Calculated properties

* WHg<sub>2</sub>O<sub>4</sub>(010) surface (space group C2/c): DFT-r2SCAN specific surface energy 0.2 J/m^2
* Cs<sub>2</sub>PSe<sub>5</sub>(111) surface (space group P-1): r2SCAN+rVV10 specific surface energy 0.2 J/m^2
* MgSi<sub>23</sub>(211) surface (space group Pm-3n): DFT-r2SCAN specific surface energy 1.0 J/m^2
* Al<sub>4</sub>FeMn<sub>3</sub>(001) surface (space group P4/mmm): DFT-r2SCAN specific surface energy 2.1 J/m^2